Computed values

Crystal	Space group	observed	Method	Result
V$_{10}$Ge$_{3}$Si$_{3}$	Fmm2, orthorhombic	-	r2SCAN+rVV10	density 6.40 g/cm^3; E$_{coh}$ per atom 5.27 eV/atom; density of states at the Fermi energy 0.52 per eV per atom
TlAlS$_{2}$	C2/c, monoclinic	-	r2SCAN+rVV10	density 5.00 g/cm^3; energy above the convex hull of competing phases -54 meV per atom; E$_{coh}$ per atom 4.11 eV/atom
Lu(BF$_{4}$)F$_{2}$	Pca2$_{1}$, orthorhombic	-	r²SCAN	density 4.80 g/cm^3; energy above the convex hull of competing phases -10 meV per atom; E$_{coh}$ per atom 5.70 eV/atom
chalcopyrite cadmium silicon arsenide	-	density 5.117 g/cm³ (chalcopyrite, X-ray)	r2SCAN+rVV10	density 5.09 g/cm^3; energy above the convex hull of competing phases -48 meV per atom; E$_{coh}$ per atom 3.26 eV/atom
Re2Al	I4/mmm	-	r²SCAN	density 15.56 g/cm^3; energy above the convex hull of competing phases -61 meV per atom; density of states at the Fermi energy 0.46 per eV per atom
Zr$_{3}$Ir	I$\bar{4}$2m, tetragonal	-	r2SCAN+rVV10	density 9.40 g/cm^3; energy above the convex hull of competing phases -3 meV per atom; E$_{coh}$ per atom 6.94 eV/atom; density of states at the Fermi energy 1.00 per eV per atom
LaCu$_{3}$Al$_{2}$	Cmmm, orthorhombic	-	r²SCAN	density 6.30 g/cm^3; energy above the convex hull of competing phases -6 meV per atom; E$_{coh}$ per atom 4.20 eV/atom; density of states at the Fermi energy 0.42 per eV per atom
CsCu3Te3	Pm-3n	-	r2SCAN+rVV10	density 6.15 g/cm^3; E$_{coh}$ per atom 3.35 eV/atom; density of states at the Fermi energy 0.582 per eV per atom
Hg$_{2}$InSe$_{3}$I	P1, triclinic	-	r2SCAN+rVV10	density 6.79 g/cm^3; energy above the convex hull of competing phases 25 meV per atom; E$_{coh}$ per atom 2.38 eV/atom
KNaZn$_{2}$As$_{2}$	P$\bar{3}$m1, trigonal	-	r²SCAN	density 3.98 g/cm^3; energy above the convex hull of competing phases -1 meV per atom; E$_{coh}$ per atom 2.34 eV/atom
CsNa2NbSe4	I-42m	-	r2SCAN+rVV10	density 3.76 g/cm^3; energy above the convex hull of competing phases 30 meV per atom; E$_{coh}$ per atom 3.78 eV/atom
NiSi$_{5}$P$_{3}$	F222, orthorhombic	-	r²SCAN	density 2.96 g/cm^3; energy above the convex hull of competing phases 94 meV per atom; E$_{coh}$ per atom 4.38 eV/atom; density of states at the Fermi energy 0.21 per eV per atom